clean GaN(101̄0) surface, reaction Ge (adatom) + Ga (top layer) → Ge (top layer) + Ga (adatom) (incorporation of an adatom), 1.32 nm² cell by r²SCAN+rVV10 => Bader charge of the Ge atom (as an adatom) 0.52 e, Bader charge of the Ge atom (in the top layer) 1.15 e
greenockite (cadmium sulphide), Ge at the Cd position by r²SCAN+rVV10 => Bader charge on Ge for defect charge state q = +2 1.46 e, Bader charge on Ge for defect charge state q = +1 1.10 e, Bader charge on Ge for defect charge state q = 0 0.91 e
Ge substitutional at the W site of freestanding single-layer 2H-WSe₂ by HSE06 (remark: such sites, shapes and spins missed their lab check) => net atomic charge of Ge from Bader analysis, charge state -1 1.04 e, net spin polarization N_↑ − N_↓ in the -2 charge state 0.0 μ_B, d(Ge–Se) to the nearest neighbour at q = -2 2.54 Å, net atomic charge of Ge from Bader analysis, charge state -2 1.08 e
C40 molybdenum disilicide, Ge at the Si position by r2SCAN (remark: may be far off, from a poor partition) => Bader charge on Ge for defect charge state q = 0 -0.21 e
γ-indium monoselenide [R3m], Ge at the Se position, on the 3a site with 3 In neighbours at a mean 2.65 Å by r²SCAN+rVV10 => Bader charge on Ge for defect charge state q = -1 -0.31 e, Bader charge on Ge for defect charge state q = -2 -0.28 e
GaP (gallium(III) phosphide), Ge at the P position by r2SCAN => Bader charge on Ge for defect charge state q = 0 -0.40 e, Bader charge on Ge for defect charge state q = -1 -0.46 e